Simulation summary

We ran GGA-PBEsol on tetragonal CrFeCuIn (#99) (remark: not the ground state) and found that its density of states N(E) averaged over approximately E_F ± 0.2 eV is 0.918 states/eV per atom, its average Fermi velocity is 1.912 10⁵ m/s, its electron spin polarization in an energy window around E_F is -30.06 % and its highest spin moment of any atom is 2.735 μ_B.
When Cs2WF4Cl2 (P4/mmm) is calculated with GGA-PBE, the density of states N(E) averaged over approximately E_F ± 0.2 eV is 0.933 states/eV per atom.
When cubic LiCd (#227) (on the lattice of LiAl) is calculated with GGA-PBE, the density of states N(E) averaged over approximately E_F ± 0.2 eV is 0.292 states/eV per atom and the average Fermi velocity is 11.11 10⁵ m/s.
We ran GGA-PBEsol on monoclinic Ru2Pd2GeSi3 (#6) and found that its density of states N(E) averaged over approximately E_F ± 0.2 eV is 0.287 states/eV per atom.
When TaNbN (Cm) (-0.8% biaxial strain in the (001) plane) is calculated with GGA-PBE, the density of states N(E) averaged over approximately E_F ± 0.2 eV is 0.375 states/eV per atom, the E_strained − E_unstrained is 2.074 meV per atom and the mean in-plane normal stress in the tension-positive convention is -3.413 GPa.
When hexagonal SrAu5 (#191) is calculated with revPBE (remark: doubtful), the density of states N(E) averaged over approximately E_F ± 0.2 eV is 0.398 states/eV per atom.
We ran AM05 on tetragonal La2FeScO6 (#123) (at 5 GPa) and found that its density of states N(E) averaged over approximately E_F ± 0.2 eV is 0.372 states/eV per atom and its electron spin polarization in an energy window around E_F is -76.28 %.
We ran GGA-PBE on a 2D form of Mo3SnTe8 (+2.4% biaxial strain in its plane) and found that its density of states N(E) averaged over approximately E_F ± 0.2 eV is 0.488 states/eV per atom.
We ran LAK on orthorhombic In3Cu3Sb2 (#25) and found that its density of states N(E) averaged over approximately E_F ± 0.2 eV is 0.410 states/eV per atom.
We ran r²SCAN on hexagonal TiMo3N4 (#187) (+1% biaxial strain in the (11-20) plane) and found that its density of states N(E) averaged over approximately E_F ± 0.2 eV is 0.419 states/eV per atom, its E_strained − E_unstrained is 4.461 meV per atom and its mean in-plane normal stress in the tension-positive convention is 7.316 GPa.
We ran rev-vdW-DF2 on CuFeOTe (P4/nmm) (+2.4% biaxial strain in the (001) plane, other dimensions held) and found that its density of states N(E) averaged over approximately E_F ± 0.2 eV is 0.955 states/eV per atom, its electron spin polarization in an energy window around E_F is -54.53 %, its highest spin moment of any atom is 3.272 μ_B, its E_strained − E_unstrained is 11.73 meV per atom and its mean in-plane normal stress in the tension-positive convention is 4.189 GPa.
We ran GGA-PBEsol on MnFePd3Ni3 (P-4m2) (+0.5% biaxial strain in the (001) plane) and found that its density of states N(E) averaged over approximately E_F ± 0.2 eV is 0.685 states/eV per atom, its electron spin polarization in an energy window around E_F is -39.95 %, its highest spin moment of any atom is 3.688 μ_B, its E_strained − E_unstrained is 0.413 meV per atom and its mean in-plane normal stress in the tension-positive convention is 1.180 GPa.
When hexagonal NbMoCu6 (#187) is calculated with WC, the density of states N(E) averaged over approximately E_F ± 0.2 eV is 0.893 states/eV per atom.
We ran GGA-PBE on orthorhombic Nb2MoSi6 (#71) and found that its density of states N(E) averaged over approximately E_F ± 0.2 eV is 0.300 states/eV per atom.
When hexagonal zirconium tribromide (#193) (+2.4% biaxial strain in the (11-20) plane, other dimensions held) is calculated with PBE+D3(BJ) (remark: doubtful), the density of states N(E) averaged over approximately E_F ± 0.2 eV is 0.432 states/eV per atom.
When tetragonal BaSrNb2O6 (#123) is calculated with r²SCAN (remark: doubtful), the density of states N(E) averaged over approximately E_F ± 0.2 eV is 0.249 states/eV per atom.
We ran GGA-PBE on hexagonal HfTa2NbN4 (#187) (+3.6% biaxial strain in the (0001) plane) and found that its density of states N(E) averaged over approximately E_F ± 0.2 eV is 0.312 states/eV per atom.
When monoclinic CoTiNi2Ge4 (#6) (+3% biaxial strain in the (100) plane, other dimensions held) is calculated with GGA-PBEsol, the density of states N(E) averaged over approximately E_F ± 0.2 eV is 0.550 states/eV per atom, the E_strained − E_unstrained is 18.67 meV per atom and the mean in-plane normal stress in the tension-positive convention is 6.693 GPa.
When cubic Li2AuSn (#216) is calculated with r²SCAN+D3(BJ), the density of states N(E) averaged over approximately E_F ± 0.2 eV is 0.240 states/eV per atom and the average Fermi velocity is 10.94 10⁵ m/s.
When SrPd2Ge2 (I4/mmm) is calculated with GGA-PBE, the density of states N(E) averaged over approximately E_F ± 0.2 eV is 0.565 states/eV per atom.
When GaAlNAs (Pmm2) (-3% uniaxial strain along [001], other dimensions held) is calculated with GGA-PBEsol, the density of states N(E) averaged over approximately E_F ± 0.2 eV is 0.134 states/eV per atom, the E_strained − E_unstrained is 6.584 meV per atom and the σ (uniaxial, tension positive) is -4.380 GPa.
We ran LDA+SOC on tetragonal TiTaC2 (#123) and found that its density of states N(E) averaged over approximately E_F ± 0.2 eV is 0.310 states/eV per atom and its average Fermi velocity is 6.565 10⁵ m/s.
When monoclinic CoZrNi2Si4 (#6) is calculated with r²SCAN, the density of states N(E) averaged over approximately E_F ± 0.2 eV is 0.420 states/eV per atom.
We ran GGA-PBE on PbGa2Te4 (I-4m2) and found that its density of states N(E) averaged over approximately E_F ± 0.2 eV is 0.636 states/eV per atom.